First-principles data

At the WC level, Ca₂SnPbAsP (P4mm) (1 + 1 superlattice) shows a density of states N(E) averaged over approximately EF ± 0.4 eV of 0.242 states/eV per atom.
According to r2SCAN, Zr₂Si (P4/nmm) has a density of states N(E) averaged over approximately EF ± 0.4 eV of 0.683 states/eV per atom, a Hill shear modulus of 64.83 GPa, a VRH Young's modulus of 165.3 GPa, a C11 of 167.2 GPa, a C12 of 105.8 GPa and a C13 of 70.65 GPa.